Calculated properties

Zr₂RhPd₅ (#55) was studied in r2SCAN, where its electric field gradient Vzz at Rh equals -8.99 ×10²¹ V/m² and its EFG asymmetry parameter η at the Rh site equals 0.10. ZnCr₂Se₄ (#227) was studied in r2SCAN, where its electric field gradient Vzz at Zn equals 0.00 ×10²¹ V/m², its electric field gradient Vzz at Cr equals -0.89 ×10²¹ V/m², its EFG asymmetry parameter η at the Cr site equals 0.00, its magnitude of e²qQ/h at the Cr site equals 3.23 MHz, its highest zero-field quadrupole resonance frequency of the Cr nuclei equals 1.62 MHz and its electric field gradient Vzz at Se equals 7.26 ×10²¹ V/m². Within r2SCAN+rVV10, C₁₀H₈CoN₁₄ (#15) is found to have an electric field gradient Vzz at Co of -11.3 ×10²¹ V/m², an EFG asymmetry parameter η at the Co site of 0.97, a magnitude of e²qQ/h at the Co site of 115 MHz and a highest zero-field quadrupole resonance frequency of the Co nuclei of 22.1 MHz. Within r2SCAN, CaYAu₃ (#63) is found to have an electric field gradient Vzz at Ca of 0.07 ×10²¹ V/m², an EFG asymmetry parameter η at the Ca site of 0.45, a magnitude of e²qQ/h at the Ca site of 0.070 MHz, a highest zero-field quadrupole resonance frequency of the Ca nuclei of 0.015 MHz, an electric field gradient Vzz at Y of 2.86 ×10²¹ V/m² and an EFG asymmetry parameter η at the Y site of 0.21. Within r2SCAN, ZrVCo4 (F-43m) is found to have an electric field gradient Vzz at Zr of 0.00 ×10²¹ V/m², an electric field gradient Vzz at V of 0.00 ×10²¹ V/m², an electric field gradient Vzz at Co of -3.14 ×10²¹ V/m², an EFG asymmetry parameter η at the Co site of 0.00, a magnitude of e²qQ/h at the Co site of 31.9 MHz and a highest zero-field quadrupole resonance frequency of the Co nuclei of 6.83 MHz. Within r2SCAN, Co₃NiP₂ (#26) is found to have an electric field gradient Vzz at Ni of -3.33 ×10²¹ V/m², an EFG asymmetry parameter η at the Ni site of 0.54, a magnitude of e²qQ/h at the Ni site of 13.0 MHz and a highest zero-field quadrupole resonance frequency of the Ni nuclei of 6.83 MHz. FeRhGa2 (P4/mmm) was studied in r2SCAN, where its electric field gradient Vzz at Fe equals -2.97 ×10²¹ V/m², its EFG asymmetry parameter η at the Fe site equals 0.00, its electric field gradient Vzz at Rh equals 5.56 ×10²¹ V/m², its EFG asymmetry parameter η at the Rh site equals 0.00, its electric field gradient Vzz at Ga equals -2.49 ×10²¹ V/m² and its EFG asymmetry parameter η at the Ga site equals 0.00. Within r2SCAN, hexagonal BaF₂ is found to have an electric field gradient Vzz at Ba of 19.6 ×10²¹ V/m², an EFG asymmetry parameter η at the Ba site of 0.00, a magnitude of e²qQ/h at the Ba site of 112 MHz and a highest zero-field quadrupole resonance frequency of the Ba nuclei of 56.1 MHz.